{"compound": "the reaction CH3OH* → CH3O* + H* on Mo(321) precovered with 9.0 CO per nm²", "system": "1.11 nm² cell", "method": "RPBE//rev-vdW-DF2", "remark": "the layer has a lower arrangement that the search missed; the layer rearranges into a higher form than its reference, and a lower one may exist; the search may have missed a lower arrangement of the layer", "activation energy from the adsorbed reactant [eV]": 0.82, "ΔE_TS relative to the clean surface (gas-phase reference for both) [eV]": 0.58}
{"compound": "reaction Al(acac)Cl* → AlCl* + acac* on Al/Cu-terminated θ-CuAl2(101)", "system": "acac: acetylacetonate", "method": "optB88-vdW//rev-vdW-DF2", "remark": "the same calculation in rev-vdW-DF2 missed its lab check; DFT didn't follow the whole path", "activation energy from the adsorbed reactant [eV]": 1.27}
{"compound": "the reaction RhCl(PF3)2* → RhCl(PF3)* + PF3* on Rh(211) precovered with 7.9 NH per nm²", "system": "1.78 nm² cell", "method": "r2SCAN+rVV10//rev-vdW-DF2", "remark": "the same calculation in rev-vdW-DF2 missed its lab check on clean surfaces' barriers; an adsorbed state may be short-lived; it may split as it lands; the saddle has no imaginary mode on a rigid slab; the slab's lower magnetic state isn't used; the top lies below the separated reactants or products", "activation energy from the adsorbed reactant [eV]": -0.41}